DFT results

At the DFT-r2SCAN level, a Zn atom (bonded to 4 O; 3.80 Å from the defect) at an O vacancy holding two H (charge +2; as one H on metal and a hydroxyl; the missing O was bonded to 1 Ga and 3 Zn; nearest metals Ga at 1.7 Å, Zn at 2.3 Å, Zn at 2.8 Å, Zn at 3.0 Å and Zn at 3.4 Å) in amorphous Ga-Zn oxide (Ga:Zn = 1:2) (remark: such values missed their lab check; a learned potential made the glass) shows a ⁶⁷Zn C_Q of -17.4 MHz and an EFG tensor asymmetry of 0.69.

According to DFT-r2SCAN, a Zn atom (neighbours O at 1.83, 1.93 and 2.02 Å; nearest metal In at 3.19 Å; 2.32 Å from the defect) at an O vacancy (charge +2; the missing O was bonded to 2 In and 2 Zn; nearest metals Zn at 2.3 Å, In at 2.3 Å, In at 2.3 Å, Zn at 2.8 Å and Zn at 3.2 Å) in amorphous In-Ga-Zn oxide (In:Ga:Zn = 1:1:2) (remark: such values missed their lab check; a learned potential made the glass) has a ⁶⁷Zn C_Q of 50.5 MHz and an EFG tensor asymmetry of 0.71.

According to LAK on r2SCAN geometries, a Zn atom (bonded to 5 O; 3.58 Å from the defect) at interstitial H (charge -1; as a hydroxyl; nearest metals Zn at 2.4 Å, Ga at 2.5 Å, Ga at 2.5 Å, Ga at 2.6 Å and Zn at 3.3 Å) in amorphous 2:1:3 indium-gallium-zinc oxide (remark: such values missed their lab check; a learned potential made the glass; metals trap two of the electrons, and in HSE06 such forms are almost never as stable as charge +1; includes a lasting rearrangement of the glass) has a ⁶⁷Zn C_Q of 16.3 MHz.

At the HSE06 on r2SCAN geometries level, a Zn atom (bonded to 4 O; 2.57 Å from the defect) at interstitial H (charge -1; as a hydroxyl; nearest metals Ga at 2.4 Å, In at 2.4 Å, Ga at 2.5 Å, Zn at 2.6 Å and Ga at 2.7 Å) in amorphous 1:4:1 indium-gallium-zinc oxide (remark: such values missed their lab check; a learned potential made the glass; metals trap two of the electrons, and in HSE06 such forms are almost never as stable as charge +1) shows a ⁶⁷Zn C_Q of -16.5 MHz.

According to LAK on r2SCAN geometries, a Zn atom (bonded to 4 O; 2.77 Å from the defect) at interstitial H (charge -1; as a hydroxyl; nearest metals Ga at 2.3 Å, Zn at 2.5 Å, Zn at 2.8 Å, Ga at 2.9 Å and In at 2.9 Å) in amorphous 2:3:1 indium-gallium-zinc oxide (remark: such values missed their lab check; a learned potential made the glass; it may ionize in a larger cell; metals trap two of the electrons, and in HSE06 such forms are almost never as stable as charge +1) has a ⁶⁷Zn C_Q of -16.9 MHz.

At the HSE06 on r2SCAN geometries level, a Zn atom (bonded to 5 O; to 4 O without the defect; 3.60 Å from the defect) at interstitial H (charge -1; as H on metal; nearest metals Ga at 1.6 Å, Zn at 1.7 Å, Zn at 2.7 Å, Ga at 2.7 Å and Ga at 3.2 Å) in Ga-Zn-O in the amorphous phase (Ga:Zn at. ratio 1:1) (remark: such values missed their lab check; a learned potential made the glass; usually not the lowest form at this charge; includes a lasting rearrangement of the glass) shows a ⁶⁷Zn C_Q of 16.8 MHz.

At the LAK on r2SCAN geometries level, a Zn atom (neighbours O at 1.92, 2.05 and 2.12 Å; H at 1.63 Å; nearest metal Zn at 2.95 Å; 1.63 Å from the defect) at an O vacancy holding one H (charge +1; as H on metal; the missing O was bonded to 4 Zn; nearest metals Zn at 1.8 Å, Zn at 1.9 Å, Zn at 2.6 Å, Zn at 2.7 Å and Zn at 3.1 Å) in Ga-Zn-O in the amorphous phase (Ga:Zn at. ratio 1:5) (remark: such values missed their lab check; a learned potential made the glass) shows a ⁶⁷Zn C_Q of 22.8 MHz and an EFG tensor asymmetry of 0.75.

According to DFT-r2SCAN, a Zn atom (with a share of the trapped electrons; neighbours O at 1.95 and 1.95 Å; nearest metal In at 2.60 Å; 4.07 Å from the defect) at interstitial H (charge -1; as a hydroxyl; nearest metals Zn at 2.5 Å, Zn at 2.5 Å, Zn at 2.6 Å, Zn at 2.7 Å and In at 2.9 Å) in In-Zn-O in the amorphous phase (In:Zn at. ratio 1:5) (remark: such values missed their lab check; a learned potential made the glass; it may ionize in a larger cell; metals trap two of the electrons, and in HSE06 such forms are almost never as stable as charge +1; includes a lasting rearrangement of the glass) has a ⁶⁷Zn C_Q of 38.4 MHz and an EFG tensor asymmetry of 0.48.

At the DFT-r2SCAN level, a Zn atom (bonded to 4 O at 1.93 to 2.07 Å) in amorphous 1:3:6 indium-gallium-zinc oxide (defect-free, quenched sample 6) (remark: such values missed their lab check; a learned potential made the glass; the sign means little, as η is near 1) shows a ⁶⁷Zn C_Q of 17.9 MHz and an EFG tensor asymmetry of 0.97.

According to HSE06 on r2SCAN geometries, a Zn atom (with a share of the trapped electrons; neighbours O at 2.07, 2.14, 2.19 and 2.27 Å; nearest metal Zn at 2.73 Å; 1.46 Å from the defect) at an O vacancy (charge 0; the missing O was bonded to 2 In and 2 Zn; nearest metals Zn at 1.4 Å, Zn at 1.5 Å, In at 2.4 Å, In at 2.6 Å and Zn at 3.6 Å) in amorphous 3:1:1 indium-gallium-zinc oxide (remark: such values missed their lab check; a learned potential made the glass; the sign means little, as η is near 1) has a ⁶⁷Zn C_Q of -9.7 MHz and an EFG tensor asymmetry of 0.74.

According to DFT-r2SCAN, a Zn atom (bonded to 4 O; 3.63 Å from the defect) at an O vacancy (charge +2; the missing O was bonded to 2 In and 2 Zn; nearest metals In at 2.2 Å, Zn at 2.5 Å, Zn at 2.5 Å, Zn at 2.9 Å and Zn at 3.2 Å) in amorphous 5:1:6 indium-gallium-zinc oxide (remark: such values missed their lab check; a learned potential made the glass; includes a lasting rearrangement of the glass) has a ⁶⁷Zn C_Q of -20.0 MHz and an EFG tensor asymmetry of 0.78.

At the HSE06 on r2SCAN geometries level, a Zn atom (bonded to 4 O; 3.26 Å from the defect) at interstitial H (charge -1; as a hydroxyl; nearest metals In at 2.2 Å, Zn at 2.3 Å, Zn at 2.3 Å, Zn at 2.5 Å and Zn at 2.8 Å) in amorphous In-Zn oxide (In:Zn = 1:1) (remark: such values missed their lab check; a learned potential made the glass; it may ionize in a larger cell; metals trap two of the electrons, and in HSE06 such forms are almost never as stable as charge +1) shows a ⁶⁷Zn C_Q of 22.5 MHz.